Simulation summary

With GLLB-SC, we obtain for a sheet of SnPbSSe (-1.5% biaxial strain in its plane) a directionally averaged hole effective mass (harmonic mean) of 0.195 mₑ.
Calculations on InPS₄ (I-4, #82) with optB88-vdW yield a directionally averaged hole effective mass (harmonic mean) of 0.844 mₑ.
Calculations on AlBiLaO₆Sc (R3, #146) with DFT-LDA yield a directionally averaged hole effective mass (harmonic mean) of 3.394 mₑ.
With GGA-PBEsol, we obtain for ordered Cd₀.₅Zn₀.₅WO₄ (P2, #3) (+1.6% biaxial strain in the (100) plane, other dimensions held) (remark: doubtful) a directionally averaged hole effective mass (harmonic mean) of 1.159 mₑ.
With PBE+D3(BJ), we obtain for Zr2Br5Cl3 (P1) (+1.2% biaxial strain in the (010) plane) (remark: doubtful) a directionally averaged hole effective mass (harmonic mean) of 1.700 mₑ.
With DFT-LDA, we obtain for ordered MoS₀.₅SeTe₀.₅ (P3m1, #156) (+0.5% biaxial strain in the (0001) plane) a directionally averaged hole effective mass (harmonic mean) of 0.936 mₑ.
Calculations on HfSiC2 (R3m) (+1.5% uniaxial strain along [1-100]) with GGA-PBEsol yield a directionally averaged hole effective mass (harmonic mean) of 1.034 mₑ.
With GGA-PBE, we obtain for ordered Sn₀.₅Ge₀.₅HfO₄ (Cmm2, #35) (at 8 GPa) a directionally averaged hole effective mass (harmonic mean) of 1.853 mₑ.
With GLLB-SC, we obtain for ordered W₀.₅Mo₀.₅S₀.₇₅Se₁.₂₅ (P3m1, #156) a directionally averaged hole effective mass (harmonic mean) of 0.986 mₑ.
Calculations on Li3PS2Se2 (Fmm2) with GGA-PBE yield a directionally averaged hole effective mass (harmonic mean) of 1.471 mₑ.
Calculations on BaO₈P₂Sr₂ (R-3m, #166) with r²SCAN yield a directionally averaged hole effective mass (harmonic mean) of 2.086 mₑ.
With rev-vdW-DF2, we obtain for H12CuGeN2O6 (P-1) (on the lattice of H12CuSnN2O6) a directionally averaged hole effective mass (harmonic mean) of 2.903 mₑ and a maximum local spin moment of 0.572 μB.
Calculations on MoWO6 (P4mm) (-1.2% biaxial strain in the (110) plane) with GGA-PBEsol (remark: doubtful: the cells may differ in a second way, such as a distortion that only some of them made, so their differences needn't come from the stated change) yield a directionally averaged hole effective mass (harmonic mean) of 2.113 mₑ and an energy difference ΔE with respect to the unstrained lattice of 5.879 meV/atom.
Calculations on CO₆Si₂ (C222, #21) with PBEsol+D3 (remark: doubtful) yield a directionally averaged hole effective mass (harmonic mean) of 2.250 mₑ.
With r²SCAN+D3(BJ), we obtain for B1 BrRb a directionally averaged hole effective mass (harmonic mean) of 1.465 mₑ.
Calculations on Al₂AsInSb₂ (Cm, #8) with DFT-LDA yield a directionally averaged hole effective mass (harmonic mean) of 0.135 mₑ, a shear modulus (VRH average) of 31.00 GPa, an isotropic Young's modulus in the Voigt–Reuss–Hill (VRH) scheme of 78.82 GPa, a VRH Poisson's ratio of 0.271 and a theoretical Vickers hardness (H_v, empirical model) of 4.682 GPa.
With PBE+D3, we obtain for a sheet of GaSe (on the lattice of GaTe) a directionally averaged hole effective mass (harmonic mean) of 2.337 mₑ.
With DFT-LDA, we obtain for HfO₉Sr₃TiZr (Amm2, #38) (+1.5% biaxial strain in the (100) plane) a directionally averaged hole effective mass (harmonic mean) of 1.374 mₑ, an energy difference ΔE with respect to the unstrained lattice of 6.287 meV/atom and an average in-plane stress (σ_xx + σ_yy)/2 (tensile > 0) of 5.255 GPa.
With r²SCAN, we obtain for AlInO₃ (P6₃/mmc, #194) a directionally averaged hole effective mass (harmonic mean) of 1.469 mₑ.
With PBE+rVV10L, we obtain for O₂PbSn (Cmc2₁, #36) (at 4.5 GPa) (remark: doubtful) a directionally averaged hole effective mass (harmonic mean) of 2.083 mₑ.
With rSCAN, we obtain for YSc2InN4 (Pmm2) (-1% biaxial strain in the (001) plane) a directionally averaged hole effective mass (harmonic mean) of 0.468 mₑ, an energy difference ΔE with respect to the unstrained lattice of 3.592 meV/atom and an average in-plane stress (σ_xx + σ_yy)/2 (tensile > 0) of -4.334 GPa.
With rSCAN, we obtain for LuNbO₄ (P-4m2, #115) a directionally averaged hole effective mass (harmonic mean) of 1.476 mₑ.
Calculations on ordered Sc₀.₈In₀.₂N (R-3m, #166) (+3% biaxial strain in the (0001) plane, other dimensions held) with GGA-PBEsol yield a directionally averaged hole effective mass (harmonic mean) of 0.586 mₑ, an energy difference ΔE with respect to the unstrained lattice of 30.86 meV/atom and an average in-plane stress (σ_xx + σ_yy)/2 (tensile > 0) of 13.74 GPa.
Calculations on tetragonal BiLaOS₂ (-0.75% uniaxial strain along [110]) with r²SCAN+rVV10 (remark: doubtful) yield a directionally averaged hole effective mass (harmonic mean) of 0.228 mₑ.